Task: estimate the vdW-DF2 result for FrAg3S2 [#164] (remark: doubtful: it relaxed to a cell whose proportions differ from the given one's by over 8%).
Answer: hole effective mass (harmonic mean over directions) 0.799 m_e, arithmetic mean of the Voigt and Reuss shear moduli 5.31 GPa, Young's modulus (Voigt–Reuss–Hill average) 13.78 GPa, single-crystal elastic constant C11 23.46 GPa and single-crystal elastic constant C12 10.15 GPa

Q: What does rMS-RPBEl give for Ba2BiAsO6 [R-3] (on the lattice of Ba2BiSbO6) (remark: doubtful)?
A: The hole effective mass (harmonic mean over directions) is 0.863 m_e.

Q: What does r2SCAN meta-GGA give for ordered Cd0.5Hg0.5S [#33] (+1.5% biaxial strain in the (001) plane, other dimensions held)?
A: The hole effective mass (harmonic mean over directions) is 0.222 m_e, the elastic strain energy is 4.653 meV per atom and the mean in-plane stress σ_∥ (positive = tensile) is 1.878 GPa.

Task: estimate the rVV10 result for HfMo2S8 [#164].
Answer: hole effective mass (harmonic mean over directions) 0.700 m_e